According to r²SCANh, monoclinic RbLiCdO2 (C2/m) (+2% isotropic strain within the (001) plane) has a calculated band gap of 2.39 eV.